Computed values

Task: estimate the PBE result for In3N2P (space group Cm, no. 8) (applied [001]–[010] shear of +3.6%).
Answer: energy relative to the unstrained cell 2.430 meV/atom and shear stress 1.136 GPa